First-principles data

compound, system, functional, remark, ⁶⁷Zn NQCC (C_Q) [MHz]
am-InGaZnO4, "Zn atom (bonded to 5 O; 2.51 Å from the defect) at interstitial H (charge +1; as a hydroxyl; nearest metals Ga at 2.4 Å, Zn at 2.5 Å, Zn at 2.7 Å, Zn at 2.8 Å and Ga at 2.9 Å)", LAK on r²SCAN geometries, such values missed their lab check; a learned potential made the glass; includes a lasting rearrangement of the glass, 28.1